formula; space group; functional; result
rhombohedral Co3Zn2; R-3m, No. 166; r2SCAN; "interband ε2 (0.5 eV) 64; interband ε2 (0.75 eV) 49; interband ε2 (1 eV) 54; interband ε2 (1.25 eV) 45; interband ε2 (1.5 eV) 39; interband ε2 (2 eV) 27"
Sr2Zn2Ga; C2/c; r2SCAN; "interband ε2 (3 eV) 7.9; interband ε2 (5 eV) 4.3"
tetragonal SrZnSb2; P4/nmm, No. 129; r2SCAN+rVV10; "interband ε2 (0.5 eV) 10; interband ε2 (0.75 eV) 20; interband ε2 (1 eV) 7.1; interband ε2 (1.25 eV) 3.1; interband ε2 (1.5 eV) 2.6; interband ε2 (2 eV) 4.3"
Sc3RhIn3Ge2; P-62m; r2SCAN; "interband ε2 (0.5 eV) 11; interband ε2 (0.75 eV) 8.8; interband ε2 (1 eV) 20; interband ε2 (1.25 eV) 20; interband ε2 (1.5 eV) 21; interband ε2 (2 eV) 20"
Y3CS2; C2/m; r2SCAN; "interband ε2 (3 eV) 4.8; interband ε2 (5 eV) 6.0"
monoclinic MoRhPt4; C2/m, No. 12; r2SCAN; "interband ε2 (0.5 eV) 160; interband ε2 (0.75 eV) 87; interband ε2 (1 eV) 68; interband ε2 (1.25 eV) 63; interband ε2 (1.5 eV) 59; interband ε2 (2 eV) 40"
dhcp gadolinium; -; r2SCAN; "interband ε2 (3 eV) 11; interband ε2 (5 eV) 4.0"
triclinic PdSi3As2; P1, No. 1; r2SCAN; "interband ε2 (0.5 eV) 2.0; interband ε2 (0.75 eV) 6.2; interband ε2 (1 eV) 14; interband ε2 (1.25 eV) 16; interband ε2 (1.5 eV) 17; interband ε2 (2 eV) 21"